First-principles data

Within r²SCAN, a single Co interstitial in H-free a-SiOC containing 9% C (charge -1, mean over cells' lowest sites) (remark: the glass is a bond-switching model) is found to have a q_Bader(Co) of 0.46 e and a total magnetic moment of 2 μ_B.